Formula  Symmetry  Theory  Result
Hf₂MoB₆  No. 191  r²SCAN  resistivity times mean free path along worst axis 10.2 ×10⁻¹⁶ Ω m²; spin polarisation of current -16 %
La₅Cu₃  No. 123  r²SCAN  resistivity times mean free path along worst axis 200 ×10⁻¹⁶ Ω m²
Mn₃Fe  No. 25  r²SCAN  resistivity times mean free path along worst axis 42.5 ×10⁻¹⁶ Ω m²
La₃Cu₄Sn₂Ge₂  No. 71  r²SCAN  resistivity times mean free path along worst axis 51.0 ×10⁻¹⁶ Ω m²
SrCaPdSi₃  No. 69  r²SCAN  resistivity times mean free path along worst axis 60.0 ×10⁻¹⁶ Ω m²
LaPdAlGe₂  No. 119  r²SCAN  resistivity times mean free path along worst axis 26.1 ×10⁻¹⁶ Ω m²
Zr₂TiPd₄P₄  No. 6  r²SCAN  resistivity times mean free path along worst axis 228 ×10⁻¹⁶ Ω m²
Y2ScRu  Pnma  r²SCAN  resistivity times mean free path along worst axis 43.3 ×10⁻¹⁶ Ω m²
Hf₃AuCN  No. 164  r²SCAN  resistivity times mean free path along worst axis 46.8 ×10⁻¹⁶ Ω m²
ZrV₂Fe₉  No. 166  r²SCAN  resistivity times mean free path along worst axis 24.0 ×10⁻¹⁶ Ω m²; spin polarisation of current 65 %
Ba₂AgGa₃Ge₄  No. 115  r²SCAN  resistivity times mean free path along worst axis 118 ×10⁻¹⁶ Ω m²
Sc₅Ni₂Bi  No. 140  r²SCAN  resistivity times mean free path along worst axis 35.6 ×10⁻¹⁶ Ω m²; spin polarisation of current -11 %
LuNi₄B  No. 191  r²SCAN  resistivity times mean free path along worst axis 23.0 ×10⁻¹⁶ Ω m²
ScAu  Cmcm  r²SCAN  resistivity times mean free path along worst axis 17.1 ×10⁻¹⁶ Ω m²
Y₂Ni₄GeP₃  No. 99  r²SCAN  resistivity times mean free path along worst axis 15.3 ×10⁻¹⁶ Ω m²
Hf₆RuBi₂  No. 189  r²SCAN  resistivity times mean free path along worst axis 57.8 ×10⁻¹⁶ Ω m²